Relaxed structures from a DFT study of these cases:
- bis(acetylacetonato)dioxomolybdenum adsorbed on a full inhibitor layer of bis(dimethylamino)dimethylsilane (bound by SiMe2(NMe2)2 → SiC4H12N* + C2H6N*; 1.3 per nm²) on bare W(110)
- the reaction MoO2(acac)2 → MoO(acac)2* + O* (MoO2(acac)2 = bis(acetylacetonato)dioxomolybdenum) at a full inhibitor layer of bis(dimethylamino)dimethylsilane (bound by SiMe2(NMe2)2 → SiC4H12N* + C2H6N*; 1.3 per nm²) on bare W(110)
- the reaction MoO2(acac)2 → C10H13MoO6* + H* (by C-H scission; MoO2(acac)2 = bis(acetylacetonato)dioxomolybdenum) at a full inhibitor layer of bis(dimethylamino)dimethylsilane (bound by SiMe2(NMe2)2 → SiC4H12N* + C2H6N*; 1.3 per nm²) on bare W(110)
- the reaction [C2H6N]* + MoO2(acac)2 → acac* + [C2H6N]MoO2(acac) (MoO2(acac)2 = bis(acetylacetonato)dioxomolybdenum) at a full inhibitor layer of bis(dimethylamino)dimethylsilane (bound by SiMe2(NMe2)2 → SiC4H12N* + C2H6N*; 1.3 per nm²) on bare W(110)
- bis(acetylacetonato)dioxomolybdenum adsorbed on a full inhibitor layer of bis(dimethylamino)dimethylsilane (bound by SiMe2(NMe2)2 → SiC4H12N* + C2H6N*; 1.3 per nm²), less one molecule per cell, on bare W(110)
- the reaction MoO2(acac)2 → C10H13MoO6* + H* (by C-H scission; MoO2(acac)2 = bis(acetylacetonato)dioxomolybdenum) at a full inhibitor layer of bis(dimethylamino)dimethylsilane (bound by SiMe2(NMe2)2 → SiC4H12N* + C2H6N*; 1.3 per nm²), less one molecule per cell, on bare W(110)

They can include metastable forms and reference structures, such as a clean host or a free molecule. Learned potentials proposed many of the starting structures, and made any amorphous part.

A slab (C22H50MoN4O6Si2W84, net moment 1.3 μB), relaxed in r2SCAN+rVV10 with the first 42 atoms held:
169
Lattice="12.9382 0 0 -5.9863 11.47 0 0 0 30" pbc="T T F"
W 3.862 0.273 6
W 11.586 0.819 6
W 6.373 1.365 6
W 1.159 1.912 6
W 8.883 2.458 6
W 3.669 3.004 6
W -1.545 3.55 6
W 6.179 4.096 6
W 0.965 4.643 6
W 8.69 5.189 6
W 3.476 5.735 6
W -1.738 6.281 6
W 5.986 6.827 6
W 0.772 7.374 6
W 8.497 7.92 6
W 3.283 8.466 6
W -1.931 9.012 6
W 5.793 9.558 6
W 0.579 10.104 6
W -4.635 10.651 6
W 3.09 11.197 6
W 0 0 8.235
W 7.724 0.546 8.235
W 2.51 1.092 8.235
W 10.235 1.639 8.235
W 5.021 2.185 8.235
W -0.193 2.731 8.235
W 7.531 3.277 8.235
W 2.317 3.823 8.235
W 10.042 4.37 8.235
W 4.828 4.916 8.235
W -0.386 5.462 8.235
W 7.338 6.008 8.235
W 2.124 6.554 8.235
W -3.09 7.101 8.235
W 4.635 7.647 8.235
W -0.579 8.193 8.235
W 7.145 8.739 8.235
W 1.931 9.285 8.235
W -3.283 9.832 8.235
W 4.441 10.378 8.235
W -0.772 10.924 8.235
W 3.865 0.284 10.464
W 11.573 0.806 10.46
W 6.394 1.357 10.459
W 1.168 1.933 10.477
W 8.884 2.459 10.483
W 3.663 2.991 10.483
W -1.546 3.552 10.469
W 6.188 4.103 10.486
W 0.965 4.641 10.459
W 8.698 5.196 10.506
W 3.466 5.725 10.475
W -1.74 6.269 10.457
W 5.982 6.834 10.48
W 0.778 7.39 10.464
W 8.473 7.901 10.498
W 3.283 8.481 10.471
W -1.953 8.992 10.463
W 5.77 9.552 10.458
W 0.566 10.099 10.484
W -4.631 10.658 10.457
W 3.072 11.171 10.497
W -0.003 0.027 12.55
W 10.243 1.647 12.584
W -0.206 2.742 12.609
W 7.529 3.248 12.629
W 4.769 4.834 12.603
W -0.379 5.461 12.576
W 2.158 6.54 12.578
W 4.651 7.607 12.645
W -0.568 8.143 12.643
W 7.17 8.818 12.648
W -3.256 9.822 12.609
W -0.789 10.939 12.581
W 7.712 0.539 12.703
W 2.507 1.035 12.699
W 4.975 2.187 12.687
W 10.065 4.374 12.698
W -3.091 7.063 12.734
W 4.436 10.387 12.738
W 2.281 3.824 12.794
W 1.907 9.304 12.809
W 7.288 5.941 12.862
O 6.272 7.512 13.854
O -4.079 8.485 13.962
N 0.31 8.734 14.463
H 1.924 0.095 14.632
H 8.399 3.626 14.637
H 7.515 1.367 14.713
H -0.461 10.732 14.678
Si 3.564 2.248 14.864
H 10.566 1.229 15.047
H 6.63 3.412 15.023
N 7.268 5.406 14.969
Si 2.701 10.445 14.97
N 4.535 10.614 14.981
H 0.607 2.328 15.09
N 2.299 3.603 15.069
H 1.656 7.242 15.069
C 7.536 3.999 15.237
C -0.465 9.741 15.197
O 10.151 5.095 15.265
H -0.049 6.786 15.269
Mo 8.915 6.812 15.331
C 0.664 7.611 15.348
H 12.123 0.455 15.355
C 2.562 0.668 15.356
H 5.248 5.189 15.436
H 3.474 5.343 15.355
H 4.762 8.558 15.395
H -1.488 9.414 15.378
H 6.262 9.484 15.359
C 11.042 0.377 15.537
C 7.94 0.662 15.466
H 11.312 2.867 15.545
H 0.31 4.033 15.502
C 1.005 3.199 15.621
C 5.218 9.509 15.663
H -2.694 11.413 15.721
C 6.116 5.728 15.825
H 5.903 6.79 15.833
C 2.704 4.775 15.867
H 8.659 1.264 16.028
H 1.839 5.428 15.987
H 7.095 0.441 16.121
H 1.874 0.92 16.165
H -0.007 9.991 16.162
H 7.821 3.815 16.28
C -2.066 4.773 16.288
O 7.914 8.356 16.333
H 0.707 7.925 16.393
H 5.267 1.49 16.494
C 4.578 2.337 16.473
C 11.018 3.313 16.495
O -2.47 7.688 16.455
H 10.852 0.437 16.621
H 5.16 3.248 16.597
H 10.032 2.911 16.75
H 1.085 2.957 16.693
C 2.55 9.633 16.707
H 6.3 5.382 16.846
H 2.898 8.604 16.772
H 5.166 9.635 16.751
H 3.049 4.476 16.864
H 1.543 9.68 17.117
C -1.482 5.663 17.19
O 8.637 5.805 17.195
C -1.705 7.045 17.245
H 7.311 10.609 17.152
H 3.895 2.24 17.326
H -1.213 3.056 17.281
H 3.178 10.244 17.366
C 7.883 8.589 17.583
H -0.852 5.231 17.957
H -0.885 8.866 18.007
C 7.687 10.024 17.988
C 8.372 6.293 18.34
C -1.083 7.85 18.349
H -4.278 10.434 18.275
C 8.051 7.627 18.588
H -0.169 7.397 18.731
H 7.021 10.117 18.847
H -1.806 7.919 19.169
H 7.708 4.505 19.284
H 9.422 4.839 19.479
C 8.433 5.303 19.467
H 7.915 7.939 19.615
H 8.227 5.757 20.435

A slab (C15H37N3O2Si2W84), relaxed in r2SCAN+rVV10 with the first 42 atoms held:
143
Lattice="12.9382 0 0 -5.9863 11.47 0 0 0 30" pbc="T T F"
W 3.862 0.273 6
W 11.586 0.819 6
W 6.373 1.365 6
W 1.159 1.912 6
W 8.883 2.458 6
W 3.669 3.004 6
W -1.545 3.55 6
W 6.179 4.096 6
W 0.965 4.643 6
W 8.69 5.189 6
W 3.476 5.735 6
W -1.738 6.281 6
W 5.986 6.827 6
W 0.772 7.374 6
W 8.497 7.92 6
W 3.283 8.466 6
W -1.931 9.012 6
W 5.793 9.558 6
W 0.579 10.104 6
W -4.635 10.651 6
W 3.09 11.197 6
W 0 0 8.235
W 7.724 0.546 8.235
W 2.51 1.092 8.235
W 10.235 1.639 8.235
W 5.021 2.185 8.235
W -0.193 2.731 8.235
W 7.531 3.277 8.235
W 2.317 3.823 8.235
W 10.042 4.37 8.235
W 4.828 4.916 8.235
W -0.386 5.462 8.235
W 7.338 6.008 8.235
W 2.124 6.554 8.235
W -3.09 7.101 8.235
W 4.635 7.647 8.235
W -0.579 8.193 8.235
W 7.145 8.739 8.235
W 1.931 9.285 8.235
W -3.283 9.832 8.235
W 4.441 10.378 8.235
W -0.772 10.924 8.235
W 3.868 0.291 10.464
W 11.567 0.809 10.467
W 6.397 1.378 10.465
W 1.152 1.914 10.489
W 8.88 2.446 10.461
W 3.674 3.02 10.487
W -1.542 3.546 10.459
W 6.178 4.094 10.479
W 0.966 4.635 10.462
W 8.691 5.187 10.489
W 3.469 5.737 10.457
W -1.733 6.295 10.476
W 5.984 6.814 10.483
W 0.78 7.378 10.459
W 8.488 7.912 10.467
W 3.303 8.477 10.463
W -1.943 9.002 10.483
W 5.79 9.567 10.472
W 0.561 10.1 10.456
W -4.62 10.646 10.471
W 3.078 11.184 10.485
W 10.233 1.634 12.585
W 5.003 2.195 12.619
W 2.374 3.818 12.645
W 10.064 4.37 12.59
W -0.349 5.435 12.569
W 7.399 6.07 12.62
W 2.133 6.56 12.609
W 4.621 7.671 12.59
W 7.147 8.741 12.64
W 1.891 9.261 12.627
W -3.304 9.854 12.617
W -0.8 10.915 12.583
W 7.704 0.566 12.666
W 2.528 1.079 12.724
W -0.2 2.717 12.676
W 7.53 3.278 12.747
W -3.042 7.064 12.734
W -0.588 8.209 12.724
W 6.913 11.448 12.669
W 4.853 4.995 12.778
W 4.414 10.394 12.829
C 3.431 2.409 14.377
N -1.703 7.532 14.468
H 4.549 2.554 14.585
H 3.003 3.43 14.647
H 0.552 3.352 14.664
O 7.498 3.699 14.7
H -0.902 5.541 14.701
O 5.032 4.984 14.754
Si 1.017 0.201 14.861
H 7.472 1.245 14.9
H -0.977 2.397 14.922
H -2.535 9.425 14.931
Si 2.342 10.211 14.903
N 4.174 10.451 15.099
H 3.132 1.782 15.217
H 10.07 1.077 15.328
C -1.149 6.447 15.288
H 4.494 8.374 15.343
C -0.031 2.712 15.405
C -2.143 8.539 15.439
C 7.506 0.341 15.537
H 5.916 9.388 15.621
H 6.465 0.093 15.758
C 10.518 0.208 15.822
H 11.6 0.336 15.832
H -0.247 6.777 15.817
C 4.838 9.319 15.773
H -4.695 9.386 15.811
N 0.71 1.601 15.906
C 7.547 4.047 15.93
H 9.641 4.311 16
C 5.23 4.962 16.022
H -1.89 6.099 16.021
H 2.23 8.007 16.127
H -2.922 8.123 16.088
H -1.308 8.88 16.068
H -0.308 3.422 16.192
C -4.597 10.393 16.215
H 0.781 8.981 16.346
C 1.871 9.021 16.306
H 7.991 0.665 16.463
H 3.156 5 16.513
C 8.862 3.84 16.611
C 6.442 4.583 16.601
H 9.102 2.774 16.65
H 3.978 6.532 16.726
H -3.605 10.479 16.664
H 4.616 9.322 16.849
H 10.156 0.162 16.86
C 4.089 5.451 16.859
H -5.337 10.515 17.013
H 2.009 2.722 17.147
C 1.33 1.858 17.192
H 2.234 9.371 17.28
H 1.912 0.999 17.517
H 8.882 4.254 17.618
H 6.54 4.728 17.669
H 4.233 5.239 17.917
H 0.579 2.07 17.964

A molecule (C7H13MoNO4), relaxed in r2SCAN+rVV10:
26
C7H13MoNO4
C 1.077 1.531 -2.649
N 0.176 0.406 -2.516
C -1.176 0.699 -2.94
H 1.018 1.938 -3.665
H 0.816 2.339 -1.95
H 2.1 1.214 -2.451
H -1.661 1.42 -2.266
H -1.768 -0.215 -2.957
H -1.165 1.138 -3.944
Mo 0.508 -0.962 -1.174
O 2.174 -1.193 -1.426
O -0.499 -2.19 -1.777
C 0.653 -2.711 2.918
C 0.374 -1.648 1.903
O 0.634 -1.949 0.703
C -0.144 -0.404 2.295
C -0.416 0.604 1.385
C -0.976 1.916 1.834
O -0.222 0.516 0.115
H 1.703 -3 2.85
H 0.425 -2.388 3.931
H 0.064 -3.597 2.674
H -0.341 -0.227 3.341
H -0.299 2.717 1.532
H -1.925 2.093 1.324
H -1.128 1.953 2.91

A slab (C22H50MoN4O6Si2W84), relaxed in r2SCAN+rVV10 with the first 42 atoms held:
169
Lattice="12.9382 0 0 -5.9863 11.47 0 0 0 30" pbc="T T F"
W 3.862 0.273 6
W 11.586 0.819 6
W 6.373 1.365 6
W 1.159 1.912 6
W 8.883 2.458 6
W 3.669 3.004 6
W -1.545 3.55 6
W 6.179 4.096 6
W 0.965 4.643 6
W 8.69 5.189 6
W 3.476 5.735 6
W -1.738 6.281 6
W 5.986 6.827 6
W 0.772 7.374 6
W 8.497 7.92 6
W 3.283 8.466 6
W -1.931 9.012 6
W 5.793 9.558 6
W 0.579 10.104 6
W -4.635 10.651 6
W 3.09 11.197 6
W 0 0 8.235
W 7.724 0.546 8.235
W 2.51 1.092 8.235
W 10.235 1.639 8.235
W 5.021 2.185 8.235
W -0.193 2.731 8.235
W 7.531 3.277 8.235
W 2.317 3.823 8.235
W 10.042 4.37 8.235
W 4.828 4.916 8.235
W -0.386 5.462 8.235
W 7.338 6.008 8.235
W 2.124 6.554 8.235
W -3.09 7.101 8.235
W 4.635 7.647 8.235
W -0.579 8.193 8.235
W 7.145 8.739 8.235
W 1.931 9.285 8.235
W -3.283 9.832 8.235
W 4.441 10.378 8.235
W -0.772 10.924 8.235
W -1.725 6.252 10.438
W 5.77 9.572 10.436
W 3.858 0.277 10.472
W 11.568 0.811 10.463
W 6.388 1.366 10.47
W 1.174 1.929 10.48
W 8.89 2.473 10.496
W 3.671 2.993 10.494
W -1.54 3.541 10.472
W 6.192 4.117 10.492
W 0.975 4.633 10.46
W 8.709 5.193 10.52
W 3.473 5.714 10.47
W 5.991 6.839 10.468
W 0.788 7.391 10.455
W 8.485 7.901 10.505
W 3.288 8.488 10.482
W -1.951 9.002 10.461
W 0.566 10.108 10.479
W -4.642 10.656 10.46
W 3.066 11.18 10.491
W -0.355 5.469 12.549
W 12.93 0 12.554
W 10.238 1.614 12.592
W -0.169 2.735 12.633
W 7.514 3.258 12.627
W 4.811 4.915 12.615
W 2.144 6.544 12.582
W 4.566 7.641 12.573
W -0.512 8.157 12.618
W 7.06 8.805 12.63
W -0.802 10.935 12.578
W 7.72 0.565 12.704
W 2.506 1.031 12.693
W 4.973 2.208 12.685
W -2.98 7.057 12.656
W -3.302 9.797 12.657
W 2.298 3.852 12.791
W 10.074 4.402 12.812
W 1.904 9.336 12.822
W 4.434 10.379 12.761
W 7.32 6.037 12.869
H 11.099 2.903 13.682
O -3.305 8.38 14.116
O 7.23 7.603 14.202
N 0.329 8.705 14.461
H 1.905 0.038 14.612
H 8.272 3.548 14.599
H -0.524 10.662 14.705
H 7.707 1.38 14.815
Si 3.43 2.261 14.843
H 0.466 2.273 14.901
N 7.207 5.354 14.945
O 10.01 5.009 14.96
H 1.661 7.171 14.998
Si 2.736 10.414 15.015
N 4.582 10.475 15.011
H 6.511 3.383 15.051
N 2.142 3.577 15.068
H 10.944 1.069 15.194
C 7.434 3.949 15.22
Mo 8.833 6.841 15.244
H 4.642 8.375 15.24
C -0.486 9.667 15.212
C 2.497 0.652 15.34
H 5.16 5.163 15.294
H -0.053 6.759 15.268
C 0.687 7.563 15.318
H 12.341 0.032 15.447
H 0.1 3.969 15.365
H 6.215 9.197 15.354
H -1.495 9.288 15.388
C 0.804 3.144 15.49
C 11.26 0.129 15.629
C 7.99 0.61 15.562
H 9.839 2.524 15.589
H 3.348 5.246 15.568
C 5.162 9.263 15.612
C 6.015 5.711 15.715
H 5.815 6.774 15.656
H -2.742 11.434 15.74
C 2.497 4.698 15.958
H 1.647 5.377 16.017
H 7.072 0.379 16.106
H 1.772 0.896 16.12
C 10.572 4.427 16.07
H 7.778 3.766 16.243
H -0.037 9.913 16.181
H 8.668 1.116 16.254
H 5.297 1.625 16.349
C 10.426 3.108 16.274
O -2.444 7.343 16.3
O 8.205 8.574 16.346
C 4.512 2.382 16.399
H 0.785 7.863 16.362
H 0.785 2.842 16.549
H 4.984 3.35 16.552
H 11.088 0.147 16.716
H 5.071 9.288 16.706
C 2.548 9.565 16.729
H 6.126 5.413 16.765
H 2.853 8.522 16.783
H 2.714 4.337 16.971
C -1.636 5.247 17.007
H 10.903 2.621 17.114
O 8.488 5.851 17.07
C -1.736 6.595 17.114
H 1.542 9.649 17.135
H 3.881 2.163 17.268
H 3.199 10.14 17.399
H 7.274 10.661 17.422
C 8.107 8.705 17.6
H -1.072 4.712 17.762
H -0.7 8.307 17.876
H -4.015 10.609 18.024
C -4.991 10.118 18.084
C 8.312 6.321 18.236
C -1.088 7.353 18.235
C 8.15 7.671 18.548
H -0.284 6.786 18.703
H -1.844 7.586 18.993
H 7.554 4.515 19.07
H 7.591 10.168 19.112
H 9.266 4.788 19.331
C 8.291 5.282 19.318
H 8.018 7.936 19.588
H 8.073 5.699 20.299

A slab (C22H50MoN4O6Si2W84), relaxed in r2SCAN+rVV10 with the first 42 atoms held:
169
Lattice="12.9382 0 0 -5.9863 11.47 0 0 0 30" pbc="T T F"
W 3.862 0.273 6
W 11.586 0.819 6
W 6.373 1.365 6
W 1.159 1.912 6
W 8.883 2.458 6
W 3.669 3.004 6
W -1.545 3.55 6
W 6.179 4.096 6
W 0.965 4.643 6
W 8.69 5.189 6
W 3.476 5.735 6
W -1.738 6.281 6
W 5.986 6.827 6
W 0.772 7.374 6
W 8.497 7.92 6
W 3.283 8.466 6
W -1.931 9.012 6
W 5.793 9.558 6
W 0.579 10.104 6
W -4.635 10.651 6
W 3.09 11.197 6
W 0 0 8.235
W 7.724 0.546 8.235
W 2.51 1.092 8.235
W 10.235 1.639 8.235
W 5.021 2.185 8.235
W -0.193 2.731 8.235
W 7.531 3.277 8.235
W 2.317 3.823 8.235
W 10.042 4.37 8.235
W 4.828 4.916 8.235
W -0.386 5.462 8.235
W 7.338 6.008 8.235
W 2.124 6.554 8.235
W -3.09 7.101 8.235
W 4.635 7.647 8.235
W -0.579 8.193 8.235
W 7.145 8.739 8.235
W 1.931 9.285 8.235
W -3.283 9.832 8.235
W 4.441 10.378 8.235
W -0.772 10.924 8.235
W -1.725 6.251 10.439
W 5.77 9.572 10.436
W 3.858 0.277 10.472
W 11.568 0.81 10.464
W 6.388 1.366 10.47
W 1.174 1.929 10.479
W 8.89 2.473 10.496
W 3.672 2.993 10.494
W -1.54 3.541 10.471
W 6.192 4.117 10.492
W 0.975 4.633 10.46
W 8.708 5.193 10.521
W 3.473 5.715 10.47
W 5.99 6.839 10.468
W 0.788 7.391 10.456
W 8.484 7.9 10.506
W 3.289 8.488 10.482
W -1.951 9.001 10.461
W 0.566 10.108 10.479
W -4.642 10.656 10.46
W 3.065 11.18 10.491
W -0.354 5.469 12.549
W 12.93 -0.001 12.553
W 10.238 1.613 12.591
W -0.168 2.735 12.633
W 7.514 3.258 12.628
W 4.811 4.915 12.616
W 2.146 6.544 12.583
W 4.568 7.641 12.573
W -0.509 8.156 12.618
W 7.062 8.805 12.629
W -0.802 10.934 12.578
W 7.719 0.565 12.704
W 2.506 1.032 12.693
W 4.973 2.208 12.685
W -2.977 7.056 12.659
W -3.301 9.797 12.656
W 2.298 3.85 12.791
W 10.072 4.401 12.811
W 1.906 9.337 12.821
W 4.435 10.379 12.76
W 7.319 6.036 12.867
H 11.101 2.903 13.678
O -3.305 8.382 14.116
O 7.228 7.602 14.201
N 0.334 8.702 14.46
H 1.901 0.038 14.614
H 8.269 3.548 14.597
H -0.526 10.656 14.708
H 7.711 1.383 14.816
Si 3.43 2.258 14.844
H 0.467 2.269 14.899
N 7.205 5.353 14.943
O 10.006 5.002 14.955
H 1.668 7.166 14.986
Si 2.738 10.415 15.015
N 4.584 10.474 15.011
H 6.509 3.382 15.053
N 2.142 3.574 15.069
H 10.949 1.068 15.195
C 7.432 3.949 15.219
Mo 8.831 6.839 15.24
H 4.641 8.375 15.242
C -0.483 9.661 15.215
C 2.496 0.649 15.341
H 5.155 5.167 15.286
H -0.044 6.759 15.274
C 0.698 7.561 15.315
H 12.345 0.029 15.444
H 0.099 3.964 15.364
H 6.215 9.194 15.353
H -1.49 9.278 15.391
C 0.803 3.139 15.489
C 11.264 0.127 15.628
C 7.989 0.61 15.562
H 9.831 2.519 15.584
H 3.346 5.243 15.572
C 5.163 9.262 15.612
C 6.012 5.711 15.711
H 5.816 6.774 15.656
H -2.743 11.429 15.738
C 2.494 4.694 15.96
H 1.644 5.373 16.019
H 7.069 0.378 16.101
H 1.774 0.895 16.123
C 10.572 4.419 16.062
H 7.778 3.766 16.242
H -0.034 9.906 16.184
H 8.665 1.113 16.259
C 10.423 3.101 16.267
O -2.441 7.336 16.298
O 8.202 8.57 16.344
H 5.296 1.624 16.352
C 4.511 2.38 16.4
H 0.809 7.862 16.358
H 0.783 2.837 16.548
H 4.981 3.348 16.553
H 11.095 0.145 16.716
H 5.073 9.288 16.706
C 2.552 9.57 16.731
H 6.12 5.408 16.761
H 2.86 8.528 16.789
H 2.71 4.333 16.974
C -1.629 5.237 16.994
H 10.902 2.612 17.104
O 8.488 5.85 17.068
C -1.727 6.586 17.102
H 1.546 9.653 17.139
H 3.878 2.16 17.268
H 3.202 10.149 17.399
H 7.283 10.657 17.416
C 8.124 8.704 17.6
H -1.06 4.701 17.744
H -0.693 8.301 17.865
H -4.011 10.613 18.033
C -4.985 10.116 18.083
C 8.35 6.324 18.238
C -1.064 7.338 18.219
C 8.197 7.674 18.55
H -0.243 6.773 18.662
H -1.804 7.552 18.997
H 7.589 4.542 19.12
H 7.589 10.164 19.108
H 9.319 4.771 19.291
C 8.358 5.29 19.324
H 8.09 7.942 19.592
H 8.2 5.717 20.312

A slab (C22H50MoN4O6Si2W84, net moment 0.9 μB), relaxed in r2SCAN+rVV10 with the first 42 atoms held:
169
Lattice="12.9382 0 0 -5.9863 11.47 0 0 0 30" pbc="T T F"
W 3.862 0.273 6
W 11.586 0.819 6
W 6.373 1.365 6
W 1.159 1.912 6
W 8.883 2.458 6
W 3.669 3.004 6
W -1.545 3.55 6
W 6.179 4.096 6
W 0.965 4.643 6
W 8.69 5.189 6
W 3.476 5.735 6
W -1.738 6.281 6
W 5.986 6.827 6
W 0.772 7.374 6
W 8.497 7.92 6
W 3.283 8.466 6
W -1.931 9.012 6
W 5.793 9.558 6
W 0.579 10.104 6
W -4.635 10.651 6
W 3.09 11.197 6
W 0 0 8.235
W 7.724 0.546 8.235
W 2.51 1.092 8.235
W 10.235 1.639 8.235
W 5.021 2.185 8.235
W -0.193 2.731 8.235
W 7.531 3.277 8.235
W 2.317 3.823 8.235
W 10.042 4.37 8.235
W 4.828 4.916 8.235
W -0.386 5.462 8.235
W 7.338 6.008 8.235
W 2.124 6.554 8.235
W -3.09 7.101 8.235
W 4.635 7.647 8.235
W -0.579 8.193 8.235
W 7.145 8.739 8.235
W 1.931 9.285 8.235
W -3.283 9.832 8.235
W 4.441 10.378 8.235
W -0.772 10.924 8.235
W -1.725 6.254 10.436
W 5.772 9.572 10.435
W 3.857 0.276 10.475
W 11.569 0.81 10.464
W 6.389 1.367 10.471
W 1.174 1.929 10.481
W 8.889 2.47 10.495
W 3.671 2.993 10.495
W -1.54 3.542 10.472
W 6.193 4.117 10.491
W 0.975 4.634 10.46
W 8.704 5.188 10.516
W 3.474 5.715 10.469
W 5.993 6.841 10.47
W 0.787 7.392 10.457
W 8.484 7.902 10.505
W 3.289 8.488 10.482
W -1.951 9.003 10.46
W 0.566 10.108 10.48
W -4.641 10.655 10.463
W 3.066 11.18 10.49
W -0.35 5.47 12.55
W 12.931 -0.001 12.556
W 10.237 1.614 12.591
W -0.169 2.736 12.634
W 7.518 3.261 12.627
W 4.819 4.923 12.614
W 2.146 6.545 12.583
W -2.999 7.054 12.636
W 4.568 7.644 12.576
W -0.517 8.16 12.62
W 7.068 8.804 12.632
W -0.801 10.936 12.58
W 7.719 0.563 12.705
W 2.506 1.031 12.695
W 4.977 2.21 12.685
W -3.296 9.791 12.663
W 2.298 3.852 12.79
W 10.08 4.406 12.787
W 1.902 9.335 12.823
W 4.435 10.379 12.759
W 7.324 6.041 12.873
H 11.092 2.91 13.676
O -3.227 8.348 14.138
O 7.274 7.617 14.212
N 0.318 8.713 14.464
H 1.904 0.043 14.614
H 8.311 3.564 14.603
H -0.524 10.677 14.704
H 7.707 1.389 14.802
Si 3.432 2.266 14.839
H 0.466 2.293 14.911
N 7.238 5.36 14.946
O 10.03 5.08 14.997
H 1.63 7.166 15.007
Si 2.733 10.42 15.011
N 4.579 10.479 15.009
H 6.552 3.387 15.053
N 2.151 3.587 15.07
H 10.928 1.075 15.191
C 7.472 3.958 15.225
H 4.637 8.38 15.244
C -0.489 9.683 15.214
C 2.496 0.659 15.34
H 5.186 5.166 15.261
H -0.087 6.776 15.283
Mo 8.842 6.874 15.314
C 0.663 7.571 15.327
H 6.211 9.201 15.349
H 12.332 0.048 15.444
H 0.112 3.99 15.375
H -1.499 9.31 15.394
C 0.813 3.162 15.498
C 11.25 0.137 15.627
C 8.001 0.625 15.551
H 9.886 2.576 15.571
H 3.37 5.248 15.565
H 5.832 6.775 15.648
C 5.16 9.269 15.612
C 6.033 5.712 15.703
H -2.745 11.442 15.745
C 2.516 4.706 15.958
H 1.672 5.392 16.018
H 7.092 0.405 16.115
H 1.77 0.908 16.117
C 10.586 4.481 16.101
H 8.695 1.138 16.222
H -0.036 9.93 16.181
H 5.302 1.622 16.338
C 10.458 3.154 16.274
H 7.81 3.778 16.252
C 4.522 2.384 16.39
O -2.46 7.39 16.397
H 0.764 7.877 16.37
O 8.182 8.612 16.368
H 5.001 3.349 16.535
H 0.797 2.861 16.558
H 11.077 0.155 16.714
H 5.073 9.297 16.706
C 2.543 9.576 16.727
H 6.126 5.403 16.751
H 2.845 8.532 16.782
H 2.734 4.345 16.971
H 10.94 2.655 17.104
C -1.636 5.286 17.062
O 8.441 5.898 17.125
H 1.538 9.664 17.134
C -1.738 6.631 17.191
H 3.894 2.173 17.263
H 3.196 10.15 17.396
H 7.265 10.713 17.421
C 8.106 8.763 17.623
H -1.066 4.74 17.804
H -0.665 8.323 17.943
H -4.024 10.675 18.021
C -4.997 10.181 18.089
C 8.314 6.389 18.292
C -1.071 7.378 18.308
C 8.176 7.744 18.585
H -0.274 6.795 18.769
H -1.815 7.628 19.071
H 7.586 10.243 19.116
H 7.558 4.612 19.187
H 9.285 4.859 19.374
C 8.317 5.369 19.391
H 8.073 8.026 19.623
H 8.146 5.808 20.371
